HgPtCl6 in C2/m / MACE-MPA-0+D3(BJ) (machine-learned potential) / heat of formation: -0.65 eV per atom
Cd₂Hg₂S₃Te in Pc / PBEsol+D3(BJ) / heat of formation: -0.38 eV per atom
HfMgPd₂ in P4/mmm / rVV10 / heat of formation: -0.69 eV per atom
Rh₂Ta₃Ti in P4mm / r²SCAN / heat of formation: -0.38 eV per atom
AlAuHf in P-6m2 / HSE06 / heat of formation: -0.60 eV per atom
CaCsI₆La in P312 / vdW-DF3-opt1 (remark: doubtful: it relaxed to a cell whose proportions differ from the given one's by over 8%) / heat of formation: -1.90 eV per atom
Cd₄S₂SeTe in Pm / HSE06 / heat of formation: -0.71 eV per atom
Ir₆TiZr in P4/mmm / LDA (remark: doubtful: it includes the strain energy of another functional's geometry) / heat of formation: -0.71 eV per atom
PtRh₂Sc₃ in P4/mmm / PBEsol / heat of formation: -1.07 eV per atom
Pt₂Se₄Te₂Zr in P-3m1 / PBEsol (remark: doubtful: it includes the strain energy of another functional's geometry) / heat of formation: -0.66 eV per atom
BaNiZnAs2 in I-4m2 / MS-B86bl / heat of formation: -0.59 eV per atom
Cd₂HgSTe₂ in Imm2 / LDA / heat of formation: -0.31 eV per atom